Computed values

Crystal & Space group & Functional & Crystallographic density Dx [g/cc] & ΔE vs. competing phases [meV/atom] & Cohesive energy [eV atom⁻¹] & Electronic density of states at the Fermi level N(EF) [per eV per atom] \\
\hline
Pt4Si & R-3m & r2SCAN meta-GGA & 16.84 & 135 & 5.81 & 0.50 \\